Calculated properties

Within DFT-r2SCAN, the (0001) surface of VCo3 (space group R-3m) (8.0 Å film) (remark: doubtful) is found to have an electron work function of 4.90 eV.
I substituting for S in a sheet of S2 Zr1 (1/24 substitution) was studied in DFT-HSE06 (remark: doubtful), where its electron work function equals 5.10 eV.
Within DFT-PBEsol, a neutral Se vacancy defect (site 3 of 4) in a sheet of Se8 Ta1 Zr3 (36-site supercell) (remark: doubtful) is found to have an electron work function of 5.09 eV.
The (110) surface of ordered Zr<sub>0.2</sub>Ti<sub>0.8</sub>Fe (space group #123) (4.2 Å thick) was studied in DFT-PBEsol, where its electron work function equals 4.12 eV.
Within BLYP, the (101) surface of Al4 Ge1 Pt1 (space group #123) (6.9 Å thick) is found to have an electron work function of 3.28 eV.
Within HISS+SOC, the (0001) surface of Au2 Ga2 Sb1 (space group #194) (19.2 Å thick) is found to have an electron work function of 4.19 eV.
The (110) surface of Cr2 Sc1 Te4 (space group #12) (11.3 Å thick) was studied in HSE12s, where its electron work function equals 5.12 eV.
Within PBEsol+SOC, the (11-20) surface of Co1 Pd1 Pt2 (space group #166) (4.1 Å thick) is found to have an electron work function of 5.03 eV.
The (010) surface of Ca3 Pd2 Sn3 (space group #12) (11.5 Å thick) was studied in AM05, where its electron work function equals 3.39 eV.
A sheet of Ta2TiPt2Se10 (space group Cm) (2 layers) was studied in DFT (LDA), where its electron work function equals 5.37 eV.
Within HSE12s, a slab cut parallel to the (110) plane of Mo1 V2 (thickness ~11 Å, Si replacing the outermost V atoms) is found to have an electron work function of 4.19 eV.
The (001) surface of Au1 Ni6 Zn5 (space group #10) (6.2 Å thick) was studied in vdW-DF-cx (remark: doubtful: the cell's symmetry or starting geometry may have kept it from a lower structure), where its electron work function equals 4.74 eV.
Within DFT-HSE06, the (11-20) surface of Cu3 Ni1 Si2 Sr2 (space group #156) (4.1 Å thick) is found to have an electron work function of 3.17 eV.
Within DFT-HSE06, the (10-10) surface of Hf2 In1 Pd3 (space group #164) (8.0 Å thick) is found to have an electron work function of 4.05 eV.
Within DFT-PBEsol, the (10-10) surface of Al2 Ca1 Mg1 Pt2 (space group #164) (11.4 Å thick) is found to have an electron work function of 4.41 eV.
Within DFT-HSE06, the (100) surface of La1 Nb1 O1 P1 (space group #129) (6.0 Å thick) is found to have an electron work function of 3.24 eV.